{"formula": "LuGeSe3", "sg": "P-31m", "xc": "r²SCAN+rVV10", "shear modulus [GPa]": 18, "Young's modulus [GPa]": 45}
{"formula": "Be2 Ge1 N4 Si1", "sg": "Pmn2_1, No. 31", "case": "temperature: 300", "xc": "r2SCAN", "lattice thermal conductivity along c at 300 K by the Boltzmann equation in r2SCAN [W/(m K)]": 82.46}